Computed values

Compound & Space group & Method & Result \\
\hline
TeSe$_{2}$ & P4$_{1}$2$_{1}$2, No. 92 & optPBE-vdW & median optical excitation energy 2.247 eV \\
W$_{2}$SSe$_{3}$ & C2/m, No. 12 & rev-vdW-DF2 & energy relative to the ordered Imm2 structure -0.153 meV per atom \\